{"formula": "Al substituting for Si at the coincidence interface of B20 CoSi(001) with O-terminated α-quartz SiO2(0001)", "case": "one solute atom per 1.54 nm², matched at 8:7 surface cells, rotated by 0°, SiO2 strained by 2.9% and 1.8%", "xc": "r²SCAN", "remark": "not checked against measurements; an idealized interface, with no sites tried inside the SiO2; the partner has distorted; the host has moments that may be an artifact; the interface was relaxed in a higher electronic state", "segregation energy at the most stable site, relative to a substitutional site in bulk CoSi (negative = favorable segregation) [eV]": -1.03}
{"formula": "C on the Si site at the coincidence interface between B20 CoSi(001) and Ti-terminated TiN(111)", "case": "Si-site substitutional solute 0.6 Å off the interface plane, 1 solute per 1.15 nm², 6:15 surface-cell ratio, 0° in-plane rotation, TiN under 1.5% and -2.4% strain", "xc": "r²SCAN", "remark": "not checked against measurements; an idealized interface, with no sites tried inside the TiN; may not be fully relaxed; the host has moments that may be an artifact; the interface was relaxed in a higher electronic state; the solute relaxes over 1 Å off that site", "energy change on moving the solute from a substitutional site in bulk CoSi to the segregation site [eV]": -2.25}
{"formula": "Cl substituting for Co at the coincidence interface of B20 CoSi(001) with Ta-terminated WC-type TaN(0001)", "case": "Co-site substitutional solute 0.6 Å off the interface plane, 1 solute per 1.54 nm², 8:21 surface-cell ratio, 0° in-plane rotation, TaN under -0.5% and -1.5% strain", "xc": "r²SCAN", "remark": "not checked against measurements; an idealized interface, with no sites tried inside the TaN; the host has moments that may be an artifact; the interface was relaxed in a higher electronic state; the solute relaxes over 1 Å off that site", "energy change on moving the solute from a substitutional site in bulk CoSi to the segregation site [eV]": -2.95}
{"formula": "Cl substituting for Si at the coincidence interface of B20 CoSi(001) with Ti(0001)", "case": "on the Si site 0.3 Å from the interface, 1 solute atom per 1.15 nm², 6:15 surface cell match, 0° rotation, Ti strained by 3.4% and -0.5%", "xc": "r²SCAN", "remark": "not checked against measurements; an idealized interface, with no sites tried inside the Ti; the partner has distorted; a lower structure may exist; a lower, rearranged form isn't counted; the host has moments that may be an artifact; the interface was relaxed in a higher electronic state", "energy change on moving the solute from a substitutional site in bulk CoSi to the segregation site [eV]": -2.70}
{"formula": "Cl substituting for Si at the coincidence interface of B20 CoSi(001) with bcc Ta(110)", "case": "substituting on the most compressed Si site, one solute atom per 1.15 nm², matched at 6:15 surface cells, rotated by 1°, Ta strained by 2.7% and -3.2%", "xc": "r²SCAN", "remark": "not checked against measurements; an idealized interface, with no sites tried inside the Ta; the host has moments that may be an artifact; the interface was relaxed in a higher electronic state", "energy change on moving the solute from a substitutional site in bulk CoSi to the segregation site [eV]": -0.55}
{"formula": "Co substituting for Si at the coincidence interface of B20 CoSi(001) with Ru(0001)", "case": "substituting on the most open Si site, one antisite atom per 0.96 nm², matched at 5:15 surface cells, rotated by 11.6°, Ru strained by 2.5% and -1.4%", "xc": "r²SCAN", "remark": "not checked against measurements; an idealized interface, with no sites tried inside the Ru; the host has moments that may be an artifact; the interface was relaxed in a higher electronic state", "energy change on moving the solute from a substitutional site in bulk CoSi to the segregation site [eV]": -0.70}